First-principles data

PBE0 predicts that K$_2$Mg(CO$_3$)$_2$ (space group Cm, no. 8) has a formation energy of -1.91 eV per atom.